Calculations on Ti6Ir7Al16 (Fm-3m) with PBE (remark: doubtful) yield an electronic DOS in a window of about ±0.4 eV centered on the Fermi energy of 0.465 states/eV per atom.
Calculations on trigonal Ti2TaSi3C6 (#156) with PBE (remark: doubtful: the average over energy may be far from the value at the Fermi level itself, and can even change the other way) yield an electronic DOS in a window of about ±0.4 eV centered on the Fermi energy of 0.179 states/eV per atom.
With PBEsol, we obtain for the point defect Zr_Ta in tetragonal Co6TaTi (#123) (1 in 4) an electronic DOS in a window of about ±0.4 eV centered on the Fermi energy of 1.185 states/eV per atom.
Calculations on LaCu2Sn2 (P4/nmm) with PBEsol yield an electronic DOS in a window of about ±0.4 eV centered on the Fermi energy of 0.357 states/eV per atom.
Calculations on a sheet of Sn3S2Te4 with PBE+D3 yield an electronic DOS in a window of about ±0.4 eV centered on the Fermi energy of 0.389 states/eV per atom.
Calculations on the point defect P_C in hexagonal AlGaCr4C2 (#187) (12.5% P) with PBE (remark: doubtful) yield an electronic DOS in a window of about ±0.4 eV centered on the Fermi energy of 0.850 states/eV per atom, an electron spin polarization in an energy window around E_F of -0.80 %, a M_tot per cell of 0.252 μ_B and a max. atomic spin moment m_s of 1.285 μ_B.
Calculations on Ge substituting for Sn (3-fold site) in MgAu2PbSn2 (R3m) (25% Ge) with PBEsol yield an electronic DOS in a window of about ±0.4 eV centered on the Fermi energy of 0.392 states/eV per atom.
With SCAN, we obtain for the point defect Va_N^0 in tetragonal HfTiCN (#123) (32-atom cell) an electronic DOS in a window of about ±0.4 eV centered on the Fermi energy of 0.254 states/eV per atom.
Calculations on rhombohedral MoTa3O6 (#146) with PBEsol yield an electronic DOS in a window of about ±0.4 eV centered on the Fermi energy of 0.537 states/eV per atom.
Calculations on the point defect As_C (site 1 of 6) in trigonal TaSiC2 (#156) (1 in 24) with r2SCAN yield an electronic DOS in a window of about ±0.4 eV centered on the Fermi energy of 0.143 states/eV per atom.
Calculations on Pb2Ge5Si5 (P3m1) with r2SCAN yield an electronic DOS in a window of about ±0.4 eV centered on the Fermi energy of 0.079 states/eV per atom.
With LDA, we obtain for a neutral Ti vacancy (site 2 of 2) in WTi3N4 (P-3m1) (32-atom cell) an electronic DOS in a window of about ±0.4 eV centered on the Fermi energy of 0.415 states/eV per atom.
With r2SCAN, we obtain for the point defect Cd_Al in MgCu2-type Al2Ca (1 in 32) an electronic DOS in a window of about ±0.4 eV centered on the Fermi energy of 0.473 states/eV per atom.
Calculations on the point defect Va_Ru^0 in B2 RuTi (32-atom cell) with PBE yield an electronic DOS in a window of about ±0.4 eV centered on the Fermi energy of 0.386 states/eV per atom.
With PBE, we obtain for rhombohedral cobalt metastannate (#148) (remark: doubtful) an electronic DOS in a window of about ±0.4 eV centered on the Fermi energy of 0.240 states/eV per atom and an electron spin polarization in an energy window around E_F of -96.69 %.
With PBE+D3(BJ), we obtain for vanadium on the W site in trigonal WNbSe4 (#164) (1 in 6) (remark: doubtful) an electronic DOS in a window of about ±0.4 eV centered on the Fermi energy of 0.481 states/eV per atom.
With PBE, we obtain for a neutral Hf vacancy in Co2HfSi2 (I4/mmm) (under -1.5% of biaxial strain in the (001) plane (on the ordered crystal's own axes), 25-atom cell) an electronic DOS in a window of about ±0.4 eV centered on the Fermi energy of 0.538 states/eV per atom.
With PBEsol, we obtain for the point defect Ti_Hf^0 in rhombohedral TiHfCO (#160) (28-atom cell) an electronic DOS in a window of about ±0.4 eV centered on the Fermi energy of 0.369 states/eV per atom.
Calculations on CuPt-ordered In2AsSb with PBE yield an electronic DOS in a window of about ±0.4 eV centered on the Fermi energy of 0.040 states/eV per atom.
With PBEsol, we obtain for monoclinic BAlAsSb (#8) an electronic DOS in a window of about ±0.4 eV centered on the Fermi energy of 0.090 states/eV per atom and a highest phonon frequency at q = 0 for the cell used in the calculation of 585.2 cm⁻¹.
Calculations on rhombohedral BiAu2Ag3 (#155) with PBEsol yield an electronic DOS in a window of about ±0.4 eV centered on the Fermi energy of 0.312 states/eV per atom.
Calculations on trigonal WTaS2Se2 (#156) with optB88-vdW yield an electronic DOS in a window of about ±0.4 eV centered on the Fermi energy of 0.369 states/eV per atom.
Calculations on tetragonal CuSnO2 (#99) with optB88-vdW (remark: doubtful) yield an electronic DOS in a window of about ±0.4 eV centered on the Fermi energy of 0.428 states/eV per atom.
With r²SCAN+SOC, we obtain for monoclinic MoTi11Zr3N15 (#8) an electronic DOS in a window of about ±0.4 eV centered on the Fermi energy of 0.391 states/eV per atom.
Calculations on Zn substituting for Ni (site 3 of 3) in Ni5Te8 (P-3m1) (1 in 10) with revTPSS yield an electronic DOS in a window of about ±0.4 eV centered on the Fermi energy of 0.584 states/eV per atom.
With PBEsol, we obtain for monoclinic PtRu (#12) an electronic DOS in a window of about ±0.4 eV centered on the Fermi energy of 1.304 states/eV per atom, a direction-averaged Drude plasma frequency of 6.344 eV and a bulk resistivity × MFP, directional mean of 5.280 10⁻¹⁶ Ω m².
With PBE, we obtain for the point defect Va_Br^0 in a sheet of CuCa2O2Br2 (28-atom cell) (remark: doubtful) an electronic DOS in a window of about ±0.4 eV centered on the Fermi energy of 0.087 states/eV per atom.
Calculations on the point defect P_N in trigonal ZrVCN (#156) (11.1% P) with AM05 yield an electronic DOS in a window of about ±0.4 eV centered on the Fermi energy of 0.647 states/eV per atom, a M_tot per cell of 0.003 μ_B and a max. atomic spin moment m_s of 0.001 μ_B.
Calculations on orthorhombic W6Ta (#69) with PBE (remark: doubtful: the average over energy may be far from the value at the Fermi level itself, and can even change the other way) yield an electronic DOS in a window of about ±0.4 eV centered on the Fermi energy of 0.455 states/eV per atom.
Calculations on a neutral O interstitial in TaMo3S8 (Pmm2) (24-atom cell) with r2SCAN yield an electronic DOS in a window of about ±0.4 eV centered on the Fermi energy of 0.209 states/eV per atom.
With rev-vdW-DF2, we obtain for a neutral C vacancy (site 3 of 4) in MoSi3C4 (P3m1) (32-atom cell) an electronic DOS in a window of about ±0.4 eV centered on the Fermi energy of 0.349 states/eV per atom.
Calculations on the point defect Sb_Ni^0 in monoclinic NiSbSe4 (#10) (24-atom cell) with PBEsol yield an electronic DOS in a window of about ±0.4 eV centered on the Fermi energy of 0.491 states/eV per atom.